HSE06 (relaxed in HSE06) + transition-state theory with r²SCAN prefactors run on oxygen vacancy (V_O) in amorphous indium gallium zinc oxide with In:Ga:Zn = 1:4:1, 174-atom sample no. 8 (remark: a learned potential made the glass; not checked against measurements) finished: log D (base 10, D in cm²/s) for the +2 charge state at 100 °C = -18.5, log D (base 10, D in cm²/s) for the +2 charge state at 200 °C = -14.8, log D (base 10, D in cm²/s) for the +2 charge state at 300 °C = -12.4, log D (base 10, D in cm²/s) for the +2 charge state at 400 °C = -10.7